Simulation summary

r²SCAN+rVV10 predicts that cervantite (SbO2) has a net magnetic moment μ of 0.00 μB per atom.
r²SCAN+rVV10 gives LaSbSe (space group Pnma) a net magnetic moment μ of 0.00 μB per atom.
r²SCAN gives TiGe3 (space group Cmcm) a net magnetic moment μ of 0.00 μB per atom.
GGA-PBE predicts that lanthanum zinc silicide (La2ZnSi3) (space group P6/mmm) has a net magnetic moment μ of 0.00 μB per atom.
r²SCAN gives P-AuBr a net magnetic moment μ of 0.00 μB per atom.
r²SCAN predicts that perovskite-type LaRh3B has a net magnetic moment μ of 0.11 μB per atom.
r²SCAN gives Fe4AsP (space group Pm) a net magnetic moment μ of 0.00 μB per atom.
r²SCAN gives cesium sodium tantalum sulfide (CsNa2TaS4) (space group I-42m) a net magnetic moment μ of 0.00 μB per atom.